Computed values

Crystal  Space group  Theory  Remark  Cd2SeTe–Cd2STe mixing energy (R3m endmembers as reference) [meV atom⁻¹]
Cd4SeSTe2  Pm  r²SCAN  doubtful: it includes the strain energy of another functional's geometry  0.109